Formula, Space group, Case, Theory, Remark, Result
IrPt3Rh4, R-3m, -, r²SCAN+SOC, -, "near-Fermi-level density of states (DOS, window half-width ≈ 0.2 eV) 1.432 states/eV per atom"
Ti2CuB2, Cmmm, -, DFT-LDA, -, "near-Fermi-level density of states (DOS, window half-width ≈ 0.2 eV) 0.425 states/eV per atom"
CoGe, Pnma, -, vdW-DF-cx, -, "near-Fermi-level density of states (DOS, window half-width ≈ 0.2 eV) 0.802 states/eV per atom"
Hf6CNO, P312, "uniaxial [1-100] strain of -4.5%, laterally clamped", HSE06 hybrid DFT, -, "near-Fermi-level density of states (DOS, window half-width ≈ 0.2 eV) 0.468 states/eV per atom; strain energy 35.45 meV/atom; uniaxial stress σ (positive in tension) -16.82 GPa"
Sr2Ag3In, Cm, at 1 gigapascals, DFT-LDA, -, "near-Fermi-level density of states (DOS, window half-width ≈ 0.2 eV) 0.595 states/eV per atom"
Cu6Ga2N, Fm-3m, -, WC, doubtful, "near-Fermi-level density of states (DOS, window half-width ≈ 0.2 eV) 0.402 states/eV per atom"
Ta3Rh5, Cmmm, "+1.6% biaxial strain in (001), no Poisson relaxation", LAK, -, "near-Fermi-level density of states (DOS, window half-width ≈ 0.2 eV) 0.630 states/eV per atom"
HfSn3Zr4P2, Fmmm, -, DFT-LDA, -, "near-Fermi-level density of states (DOS, window half-width ≈ 0.2 eV) 0.883 states/eV per atom"